O vacancy with added 2 F near the interface of nitrided SiO2 on the polar faces of 4H-SiC, 0.6 Å into the amorphous SiO₂ from interface 2, the C face, (000-1), of 4H-SiC against nitrided SiO₂
functional: TASK
remark: one site in one model; shallow levels aren't counted; its rebonding leaves an atom further out short of a bond; its depth differs with its charge
q at EF = E_CBM (4H-SiC): -2 e

clean TiN(100), C atom (in C5H9O2; bonded to 3 H and C; one of 3 alike) of reacted tBuCOOH (split into C5H9O2 (on Ti) and H (on Ti)), coverage = 0.86/nm2
functional: r²SCAN ΔSCF on r²SCAN+rVV10 geometries
remark: not checked against measurements; other products may be lower; the hole is probably overscreened in this small cell; a charge-transfer final state, so the main line may lie higher
core-level C 1s binding-energy shift (relative to C bonded to 3 H and C in gaseous tBuCOOH, a mean over 3 such atoms, after adding the adsorbate-free surface's work function): -2.08 eV
final-state (screening) part of the C 1s shift (relative to C bonded to 3 H and C in gaseous tBuCOOH, a mean over 3 such atoms, after adding the adsorbate-free surface's work function): -1.23 eV

reaction [TiO(H₂O)₅]²⁺ + C₃H₆O₃ ⇌ [Ti(C₃H₅O₃)(OH)(H₂O)₃]²⁺ + 2 H₂O in aqueous solution, ligand, in any protonation state: L-lactate
functional: ωB97M-V/SMD//B3LYP-D4 with 12 explicit outer waters plus a DLPNO-CCSD(T) correction found without them
remark: not checked against measurements, and ωB97M-V/SMD's mean absolute error on binding constants is 2.5 log units
decimal logarithm of the equilibrium constant K at 25 °C: -3.6

an O vacancy with added F near the interface of amorphous HfO2 on amorphous Al2O3, 5.0 Å into the amorphous Al2O3 from interface 1
functional: HISS
remark: one site in one model; includes a wider rearrangement of the stack; a lower state of another sort isn't counted; an unsure charge correction; a lower structure may be missing; not checked against measurements
passivation reaction energy at the midgap Fermi level of amorphous HfO₂, chemical potential set by F₂ molecules (negative if exothermic): -5.09 eV
passivation reaction energy with HF as source and 1/2 H₂ as by-product, EF at mid-gap of amorphous HfO₂ (negative if exothermic): -2.05 eV

cation–anion co-doped tetragonal HfO₂ (P42/nmc) with Y on 3.12% of cation sites and H on 1.56% of anion sites, fully relaxed, single Hf₃₁YO₆₃H SQS
functional: r²SCAN+rVV10
remark: not checked against measurements
mean high-frequency relative permittivity: 4.75

SiH₂Cl₂ adsorbate on β-phase Si₃N₄(0001) with 6.0 Si-H and 6.0 NH nm⁻², molecularly adsorbed at 0.67 per nm²
functional: ωB97M-V//r²SCAN+rVV10
remark: not checked against measurements
E_slab+ads − E_slab − E_ads,free: -0.49 eV

amorphous Ga-Zn oxide (Ga:Zn = 1:2), Ga atom (bonded to 4 O; 3.34 Å from the defect) at an O vacancy holding one H (charge +1; as H on metal; the missing O was bonded to 1 Ga and 3 Zn; nearest metals Ga at 1.8 Å, Zn at 2.3 Å, Zn at 2.4 Å, Zn at 2.5 Å and Zn at 3.6 Å)
functional: r2SCAN meta-GGA
remark: such values missed their lab check; a learned potential made the glass
⁷¹Ga quadrupolar coupling constant C_Q: 23.3 MHz
asymmetry parameter η of the electric field gradient tensor: 0.17

H-Ge(100) surface (2×1, 1 H on each dimer atom), etch step (*Ge)2(*GeH)GeH + Br(g) → (*Ge)2(*GeH)Ge• + HBr(g) (Br• taking H), 1.28 nm² surface cell
functional: r²SCAN+rVV10
remark: a state is metallic, and so sensitive to the k-mesh; the gas has taken charge in one state, which semilocal DFT tends to put too low; without the halogen atom's spin-orbit coupling
zero-point vibrational energy (ZPVE) correction to the pre-reaction adsorption energy: 0.01 eV

bare TiO₂(110) in the rutile structure, ordered monolayer of the carboxylic acid C7HF5O2 (R-COOH → RCOO* + H*, R = pentafluorophenyl, H* on a surface anion), molecular coverage 2.61 nm⁻², 1 per periodic cell
functional: optB88-vdW on rev-vdW-DF2 geometries
remark: this kind of calculation missed its lab check; sensitive to the slab's thickness; such changes were mostly too negative
ΔWF upon coating (vacuum-level offset, band bending not included): -0.63 eV

wurtzite AlN, substitutional tungsten impurity at the aluminum site, charge -1, spin 2, about Cs symmetry, nucleus: Al with 4 N at 1.85 to 1.91 Å, 2.92 Å from the atom with the most spin, mean of 2 alike
functional: r²SCAN on HSE06 geometries
remark: sensitive to the k-mesh
quadrupole coupling constant CQ(²⁷Al): -3.78 MHz
net unpaired spin inside the atomic Voronoi polyhedron: 0.103 electrons

Ir(cod)* + O* → Ir(cyclo[CCH₂CH₂CHCHCH₂CH₂CH])* + OH* on Ir(100), cod: 1,5-cyclooctadiene
functional: rev-vdW-DF2
carbon-hydrogen distance in the activated complex (bond being broken): 1.33 Å
r(H···O) of the newly forming bond in the transition structure: 1.38 Å
TS imaginary mode frequency with a frozen slab (absolute value): 1321 1/cm
q_ads(TS), net Bader charge: -0.42 e
ΔZPE‡ (forward): -0.20 eV

clean ruthenium (0001) surface, ordered monolayer of the carboxylic acid C8H8O2 (R-COOH → RCOO* + ½ H2, R = benzyl), molecular coverage 3.17 nm⁻², 1 per periodic cell
functional: r²SCAN+rVV10 on rev-vdW-DF2 geometries
remark: not checked against measurements
reaction energy per molecule relative to the uncoated surface and gas-phase molecules (negative = favorable): -2.05 eV
bare-substrate work function: 5.17 eV